DFT results

Q: What does DD-PBE0 on HSE06 geometries give for interstitial nitrogen neighboring carbon-site nitrogen in 4H-CSi (No. 186) (4H polytype, charge +1, spin 1/2, on the quasi-cubic site of C, about Cs symmetry, nucleus: Si with 2 N at 1.67 to 1.85 Å and 2 C at 1.86 Å, 2.45 Å from the atom with the most spin) (remark: the isotropic part lacks core polarization)?
A: The isotropic part of the ²⁹Si hyperfine tensor is -103 MHz and the silicon-29 dipolar hyperfine coupling constant (A∥ − A_iso)/2 is -3.45 MHz.

Task: estimate the PBEsol ΔSCF on r2SCAN+rVV10 geometries result for a W atom (in a molecule with no bond to the surface; bonded to 6 C) of intact adsorbed W(CO)6 on amorphous SiO2 with 4.1 OH per nm² (coverage 0.69 per nm²) (remark: its lab check passed, but had no case like this; one small patch, and a learned potential made the glass; the surface is metastable, as it has a lower form; its calibration, in a metal, may not carry over; less sure for a transition metal in a compound).
Answer: tungsten 4f7/2 ionisation energy referred to the adsorbate-free surface's vacuum level after calibration against a single measured line 37.48 eV

Task: estimate the PBEsol on r2SCAN geometries result for dissolved Na in HfN (No. 225) (chemical potentials bounded by the elemental phases or spontaneous vacancy formation, competing compounds not considered) (remark: not checked against measurements).
Answer: equilibrium activation energy for diffusion by the interstitial mechanism, relative to its most stable site (Hf-rich limit) 9.70 eV and equilibrium activation energy for diffusion by the interstitial mechanism, relative to its most stable site (N-rich limit) 11.60 eV

Q: What does r2SCAN give for the Σ17(410)[001] STGB in bcc Ta?
A: The distance from the center of the largest interstitial hole to the nearest nucleus is 2.31 Å.

Task: estimate the r2SCAN + T-matrix and Boltzmann transport result for oxygen-site nitrogen in B1 MgO (charge state +1, 2 unpaired electrons, free-carrier scattering neglected, defect concentration 1 × 10²⁰ cm⁻³) (remark: this method missed its lab check on dopants that give free carriers; leaves out scattering by the defect's spin or reorientation).
Answer: average defect scattering rate of 2 THz phonons from mass contrast alone 0.00055 ns⁻¹, average defect scattering rate of 3 THz phonons from mass contrast alone 0.0026 ns⁻¹, average defect scattering rate of 4 THz phonons from mass contrast alone 0.0078 ns⁻¹, average defect scattering rate of 6 THz phonons from mass contrast alone 0.033 ns⁻¹, average defect scattering rate of 8 THz phonons from mass contrast alone 0.050 ns⁻¹ and average defect scattering rate of 12 THz phonons from mass contrast alone 3.4 ns⁻¹

Q: What does r2SCAN give for ZrO2 in the polar orthorhombic Pca2_1 structure with Gd replacing 6.25% and Ce replacing 3.12% of the cations, charge-balanced by vacancies on 1.56% of the O sites (stress-free, Zr29Gd2CeO63 SQS supercell, one configuration) (remark: not checked against measurements)?
A: The B_H is 198 GPa and the modulus of rigidity (Hill average) is 94 GPa.

Task: estimate the harmonic transition-state theory on RPBE//rev-vdW-DF2 result for the surface reaction RhCl(PF3)2(ads) + Si(ads) → Rh(PF3)2(ads) + SiCl(ads) on Rh(111) bearing 10.2 preadsorbed Si per nm² (lateral cell area: 1.57 nm²) (remark: an adsorbed state may be short-lived; it may split as it lands; the surface itself rearranges; the barrier may be too low, as DFT didn't follow the whole path; may be too fast, as any rise to the separated fragments isn't counted).
Answer: log10 of the forward rate constant in s⁻¹ at 200 °C, per site at unit coverages 7.0, log10 of the forward rate constant in s⁻¹ at 300 °C, per site at unit coverages 8.0 and log10 of the forward rate constant in s⁻¹ at 400 °C, per site at unit coverages 8.7

Q: What does detailed balance with unit sticking on optB88-vdW//rev-vdW-DF2 give for CoCp(CO)2 adsorbed on Si-terminated CoSi2(111) (remark: the same calculation in rev-vdW-DF2 missed its lab check on binding energies)?
A: The log10(k_des/s⁻¹) at 200 °C is 5.0, the log10(k_des/s⁻¹) at 300 °C is 7.3 and the log10(k_des/s⁻¹) at 400 °C is 8.9.

Q: What does HSE06//r2SCAN+rVV10 give for hydroxylated m-HfO2(-111) (2.3 nm⁻² terminal OH, 2.3 nm⁻² bridging OH) with 4.6 nm⁻² adsorbed HCl (A = 1.31 nm² per surface cell)?
A: The vacuum level shift relative to the unmodified surface, referenced to the electrostatic potential deep in the slab is 1.21 eV.

Q: What does HSE06 give for wurtzite ZnO with Na on 4.17% of the cation sites and compensating vacancies on 2.08% of the O sites (stress-free, one quasi-random Zn46Na2O47 cell, single domain) (remark: the same calculation in r2SCAN+rVV10 missed its lab check)?
A: The 33 component of the piezoelectric strain tensor d is 11.2 pm/V, the 31 component of the piezoelectric strain tensor d is -5.3 pm/V, the 15 component of the piezoelectric strain tensor d is -10.5 pm/V and the d33,f with in-plane substrate clamping, along c is 5.95 pm/V.

Q: What does r2SCAN-D4//ωB97X-D3(BJ) give for the gas-phase dissociative ionization e⁻ + SnF4(NCMe) → SnF4 + MeCN⁺ + 2 e⁻ (NCMe: acetonitrile) (remark: not checked against measurements)?
A: The minimum energy thermochemically required for the reaction at 0 K is 12.48 eV.

Task: estimate the r2SCAN result for an In atom (with a share of the trapped electrons; neighbours O at 2.17, 2.25, 2.28 and 2.53 Å; nearest metal In at 3.10 Å; 3.25 Å from the defect) at an O vacancy (charge 0; the missing O was bonded to 2 In and 2 Zn; nearest metals In at 2.1 Å, Zn at 2.1 Å, Zn at 2.6 Å, In at 3.2 Å and In at 3.5 Å) in amorphous oxide with a metal composition of In:Ga:Zn = 4:2:3 (remark: such values missed their lab check, which had only other elements; a learned potential made the glass; it may ionize in a larger cell; includes a lasting rearrangement of the glass).
Answer: quadrupole coupling constant C_Q of ¹¹⁵In -279 MHz and quadrupolar asymmetry 0.46

Task: estimate the PBEsol result for a cluster of 5 Pd atoms on the clean Ta termination of θ-TaN(0001) (lowest-energy 2D structure, lying flat).
Answer: minimum intra-cluster Pd-Pd bond length 2.88 Å, d_min to surface Ta 2.57 Å, net Bader charge of the cluster -3.30 e, cluster net spin magnetic moment from Hirshfeld analysis 0.0 Bohr magnetons and adhesion energy from a single-point free-cluster reference at the supported geometry (positive if bound) 23.40 eV

Q: What does r2SCAN give for a Ga atom (bonded to 4 O; 3.16 Å from the defect) at an O vacancy (charge +2; the missing O was bonded to 1 In and 2 Ga; nearest metals Ga at 1.9 Å, Ga at 2.2 Å, In at 2.7 Å, Ga at 3.2 Å and Zn at 3.5 Å) in amorphous InGaZnO4 of low density (5.24 g/cm³) (remark: such values missed their lab check; a learned potential made the glass)?
A: The ⁷¹Ga NMR quadrupolar coupling parameter C_Q is 12.4 MHz and the quadrupolar asymmetry is 0.87.

Task: estimate the r2SCAN result for the Si-Si pair (Si on Cu's site) in Cu (No. 225) (108-site supercell, pair separation 5.08 Å, ideal site separation 5.05 Å, 1 common host neighbor).
Answer: change in relaxation volume upon pair formation -0.2 Å^3, greatest distance moved by a host atom 0.03 Å, QTAIM atomic charge q(Si) 0.11 e, shortest Si-Cu interatomic distance 2.51 Å and distance of the silicon atom from its nominal lattice position 0.01 Å

Q: What does rev-vdW-DF2 give for NH3(ads) → NH2(ads) + H(ads) on Ru(0001) at a NH precoverage of 5.9 nm⁻² (lateral cell area: 1.02 nm²) (remark: this method missed its lab check on clean surfaces' barriers)?
A: The E_a from the adsorbed reactant is 1.17 eV and the transition-state destabilisation relative to the clean surface, both energies referenced to the gas (positive = less stable) is 0.21 eV.

Task: estimate the transition-state theory with Eckart tunneling on PBE0-D3(BJ)//ωB97X-D3(BJ) result for the reaction Rh(CH2CHCH2)(CO)2(g) + SiH4(g) → Rh(SiH3)(CO)2(g) + CH3CHCH2(g) (remark: not checked against measurements).
Answer: log10 rate constant (cm3 molecule-1 s-1, 100 °C, high-P limit) -19.3, log10 rate constant (cm3 molecule-1 s-1, 200 °C, high-P limit) -18.0, log10 rate constant (cm3 molecule-1 s-1, 300 °C, high-P limit) -17.2 and log10 rate constant (cm3 molecule-1 s-1, 400 °C, high-P limit) -16.5

Q: What does HSE06 give for an oxygen divacancy in alpha-Al2O3 (No. 167) (charge +1, spin 1/2, about Ci symmetry, nucleus: Al with 5 O at 1.84 to 1.95 Å, with the most spin, mean of 2 alike) (remark: the isotropic part lacks core polarization)?
A: The smallest-magnitude principal value of the ²⁷Al hyperfine tensor is 127 MHz, the ²⁷Al principal hyperfine constant A_ii (middle in magnitude) is 127 MHz and the ²⁷Al principal hyperfine constant A_ii (largest in magnitude) is 161 MHz.

Q: What does r2SCAN+rVV10 give for the etch step (*Si)(*SiH)2Si(OH) + H2O(g) + H2O(g) → (*Si)(*SiH)Si(OH)2 + *SiH2 + H2O(g) (H2O breaking the Si-Si chain bond, with a second H2O as the proton's relay) on H-covered Si(110) with one adatom bound to each topmost Si (1.25 nm² slab model) (remark: its k-points omit Γ, so the gap may be too wide)?
A: The vacuum-referenced energy of the slab's lowest unoccupied state after reaction and desorption of any volatile product is -3.15 eV.

Q: What does LAK on r2SCAN geometries give for a Zn atom (bonded to 4 O; 3.12 Å from the defect) at an O vacancy holding two H (charge 0; as two H on metals; the missing O was bonded to 2 In and 2 Zn; nearest metals In at 2.1 Å, Zn at 2.2 Å, Zn at 2.3 Å, In at 2.3 Å and Zn at 3.3 Å) in amorphous In-Zn-O with In:Zn = 2:1 (remark: such values missed their lab check; a learned potential made the glass)?
A: The C_Q(⁶⁷Zn) is -22.3 MHz.

Task: estimate the transition-state theory on r2SCAN+rVV10 result for the reaction P-O + HF → P-F + H-O of one molecule with one P-O bond in Si28B6P4O75 glass (a borophosphosilicate with Si, B and P in the atomic proportions 14:3:2) (single representative site, bond length 1.56 Å, bond angle 151° at the leaving O, nearest neighbors 4 O for the attacked P and 1 P and 1 Si for the leaving O) (remark: not checked against measurements; the glass is a bond-switching model; other bonds change too; the highest of 3 saddles; the H passes by way of another atom; a higher saddle may lie on the way; no tunnelling or back reaction).
Answer: lg A at 25 °C (prefactor A in s⁻¹, incl. ZPVE contribution) 12.2, log10(k/s⁻¹) at 400 °C, with the molecule already next to the bond 1.5, log10 of the reaction rate per bond in s⁻¹ at 400 °C, in equilibrium with the gas at 1 bar -1.4, lg A at 400 °C (prefactor A in s⁻¹, incl. ZPVE contribution) 12.0, log10(k/s⁻¹) at 900 °C, with the molecule already next to the bond 5.8 and log10 of the reaction rate per bond in s⁻¹ at 900 °C, in equilibrium with the gas at 1 bar 1.4

Task: estimate the scalar-relativistic Hartree-Fock result for the Sc–Ti pair (neutral atoms, isolated) (lowest-energy state found, with respect to the isolated atoms) (remark: not checked against measurements).
Answer: interatomic potential at 0.2 Å 8865.1 eV, interatomic potential at 0.25 Å 5577.4 eV, interatomic potential at 0.3 Å 3659.1 eV, interatomic potential at 0.35 Å 2480.4 eV, interatomic potential at 0.4 Å 1728.9 eV and interatomic potential at 0.45 Å 1246.4 eV

Task: estimate the PBEsol result for (Al,Ce):HfO2, tetragonal P42/nmc, 6.25% Al plus 3.12% Ce cation-site substitution with compensating vacancies on 1.56% of O sites (stress-free, Hf29Al2CeO63 SQS supercell, one configuration) (remark: the same calculation in r2SCAN+rVV10 missed its lab check; the tetragonal cell is distorted, and is tetragonal only on average).
Answer: ΔE relative to the polar Pca2_1 phase -0.6 meV per formula unit

Task: estimate the PBEsol result for wurtzite GaN doped with 25% Lu on the cation sites (stress-free, Ga36Lu12N48 SQS supercell, one configuration) (remark: not checked against measurements).
Answer: ε_⊥(0) relative to c at fixed strain 10.86 and static dielectric constant along c at fixed strain 13.00